Simulation summary

- bare C54-TiSi2(001), surface Ti atom (bonded to 7 Si, and to 5 C of the adsorbate; 0.5 Å above the adsorbate-free surface's top heavy atom) beside reacted HfCp(NMe2)3 (split into C6H18HfN3 (on Si and Ti) and C5H5 (on Ti)), coverage 0.64 per nm²: RPBE ΔSCF on r2SCAN+rVV10 geometries (remark: its lab check passed, but had no case like this; the thin slab distorts; the surface is metastable, as it has a lower form; its calibration, in a metal, may not carry over; other products may be lower) Ti 2p3/2 core-level binding energy (CLBE, Fermi-level reference, aligned to one measured peak) 454.18 eV
- bare (110)-oriented tungsten surface, C atom (bonded to 2 H, N and C, and to W of the surface) of intact adsorbed Hf(NEtMe)4, coverage 0.67 per nm²: PBEsol ΔSCF on r2SCAN+rVV10 geometries (remark: its lab check passed, but had no case like this) C 1s core-level binding energy (CLBE, Fermi-level reference, aligned to one measured peak) 285.59 eV
- Pd2Si (P-62m), Cl migration by the interstitial mechanism, on the way Cl takes a site of Pd and pushes that atom out, in the fastest direction, nearly isotropic, under 1 bar each of HCl and H2, as if the solution stayed dilute and no compound formed: PBEsol + harmonic transition-state theory on rescaled r2SCAN geometries and vibrations (remark: not checked against measurements; the whole cell distorts at a saddle, so it may depend much on the cell's size; the small cell strains the saddle, raising its energy; the barrier within one plane is at rougher settings; one hop wasn't confirmed by a DFT saddle, so a barrier may be higher; a lower path may have been missed) log₁₀ of the permeability Φ (atoms m⁻¹ s⁻¹) at 100 °C -59.4, log₁₀ of the permeability Φ (atoms m⁻¹ s⁻¹) at 400 °C -25.0, log₁₀ of the permeability Φ (atoms m⁻¹ s⁻¹) at 800 °C -9.0
- α-quartz SiO2(10-10) with 7.6 vicinal silanols per nm², band of the Si-O stretch of OH bonded to Si (mixed with the motion of the slab's own bonds; the highest in wavenumber of 3 such; one mode per cell) at the reacting site after the step O-H* + HfCl4 → O-HfCl3* + HCl, 1.3 nm² cell: r2SCAN+rVV10 (remark: not checked against measurements; the product may have lower forms) integrated IR absorption intensity per cell, polarised along the surface normal 89 km/mol
- decomposition of adsorbed RhCl(PF3)2 to adsorbed RhCl(PF3) and adsorbed PF3 on Rh(211) with 4.5 preadsorbed Si atoms per nm², 1.78 nm² cell: harmonic transition-state theory on RPBE//rev-vdW-DF2 (remark: a bond is so stretched that an adsorbate may be little more than its pieces; it may split as it lands; no saddle, as the path falls straight to the products; may be too fast, as any rise to the separated fragments isn't counted; further bonds break past the saddle) log10 of the forward rate constant in s⁻¹ at 200 °C 9.9, log10 of the forward rate constant in s⁻¹ at 300 °C 10.3, log10 of the forward rate constant in s⁻¹ at 400 °C 10.6
- gaseous Pt(OH)(Me-amd), name: (N,N'-dimethylacetamidinato)(hydroxo)platinum: G0W0@ωB97X-D3(BJ)//ωB97X-D3(BJ) (remark: not checked against measurements) vertical ionization energy from occupied level 7 (counted from the HOMO, degenerate levels as one) 11.2 eV, vertical ionization energy from occupied level 8 (counted from the HOMO, degenerate levels as one) 12.2 eV, vertical ionization energy from occupied level 9 (counted from the HOMO, degenerate levels as one) 12.6 eV, vertical ionization energy from occupied level 10 (counted from the HOMO, degenerate levels as one) 13.0 eV, vertical ionization energy from occupied level 11 (counted from the HOMO, degenerate levels as one) 14.1 eV, vertical ionization energy from occupied level 12 (counted from the HOMO, degenerate levels as one) 14.6 eV
- β-Ga2O3 (C2/m), Fe on Ga's site next to interstitial H, on the Ga site with 6 O neighbours at a mean 2.00 Å, net spin 4 μB at charge +2 and 5 μB at charge +1: HSE06 hybrid DFT (remark: the pair isn't bound at some charges; from an extrapolated curve; such values missed their lab check) Franck–Condon shift dFC in charge state +2, from the geometry of charge state +1 0.97 eV, Huang–Rhys S of the final charge state +2 after a vertical transition at the geometry of charge state +1 20
- reaction Hf(CH3)2(Cp)* → Hf(CH3)2* + (Cp)* on Hf/N-terminated HfN(100): optB88-vdW//rev-vdW-DF2 (remark: this method puts whole depositions too far uphill) ΔE of reaction with adsorbates at infinite separation 0.48 eV
- homogeneous gas reaction CrO2Cl2 + SiH3 → CrO2Cl + SiH3Cl (abstraction route): r2SCAN-D4//ωB97X-D3(BJ) (remark: the same calculation in ωB97M-V missed its lab check on activation energies) 298 K activation enthalpy for the doublet channel measured from the separated-reactant asymptote -26.2 kJ/mol
- β-Ga2O3(-201) capped with amorphous Al2O3, Ga atom (bonded to 3 O at 1.88 to 2.08 Å and 1 Ga at 2.61 Å; 1.5 Å from the defect's centre; 0.7 Å into the β-Ga2O3 from the interface) at an O vacancy (charge 0; 0.8 Å into the β-Ga2O3 from the interface) in a stack: HSE06 ΔSCF (remark: atoms' shifts narrowly missed their lab check; one small model of the interface; the glass has partly ordered) defect-induced shift in the Ga 2p binding energy of the same atom -0.88 eV
- TaAs (I41md), free-standing 1.86 nm diameter [100] nanowire, 54 atoms per repeat, as Ta27As27: RPBE on rescaled r2SCAN geometries (remark: partly reconstructed from the ideal cut) N(EF) 0.479 states/(eV atom)
- diamond cubic Si (Fd-3m), Bi on Si's site next to Se on Si's site, charge +1: r2SCAN meta-GGA (remark: such values missed their lab check; one k-point can split like atoms by about 0.3 eV; the frozen core may make Si's shifts 10 to 20% too large) initial-state chemical shift of the Si 2p binding energy with respect to the defect-free host, averaged over 3 atoms located 2.7 Å from the center of the defect 1.06 eV, initial-state chemical shift of the Si 2p binding energy with respect to the defect-free host, averaged over 3 atoms located 3.8 Å from the center of the defect 0.23 eV, initial-state chemical shift of the Si 2p binding energy with respect to the defect-free host, averaged over 5 atoms located 3.9 Å from the center of the defect 0.42 eV, initial-state chemical shift of the Si 2p binding energy with respect to the defect-free host, averaged over 3 atoms located 4.3 Å from the center of the defect 0.29 eV, initial-state chemical shift of the Si 2p binding energy with respect to the defect-free host, averaged over 3 atoms located 4.8 Å from the center of the defect 0.28 eV